Calculated properties

ruthenium monosilicide (RuSi) in Pm3̄m, cubic, Cl trapped at a vacancy of Ru, Cl adjacent to 6 Si and 2 Ru by r2SCAN (remark: not checked against measurements; the small cell strains the interstitial, raising its energy) -> interstitial Cl–vacancy binding energy without zero-point correction (positive = attractive) 4.47 eV, binding energy E_b between the vacancy and the Cl interstitial (zero-point vibrations included, positive if binding is favourable) 4.48 eV
IrAl in Pm3̄m, cubic, Cl trapped at a vacancy of Ir, Cl adjacent to 8 Al and 1 Ir by r2SCAN+rVV10 on rescaled r2SCAN geometries (remark: not checked against measurements; the real crystal is probably full of vacancies, unlike this ideal one; the small cell strains the interstitial, raising its energy) -> interstitial Cl–vacancy binding energy without zero-point correction (positive = attractive) 4.75 eV, trapping energy of interstitial chlorine at the vacancy (positive if trapping is favourable, including r2SCAN zero-point energy) 4.79 eV
purple plague (AuAl₂) in Fm3̄m, cubic, Cl trapped at a vacancy of Al, Cl adjacent to 4 Au and 6 Al by RPBE on rescaled r2SCAN geometries (remark: not checked against measurements) -> interstitial Cl–vacancy binding energy without zero-point correction (positive = attractive) 2.03 eV, trapping energy of interstitial chlorine at the vacancy (positive if trapping is favourable, including r2SCAN zero-point energy) 2.03 eV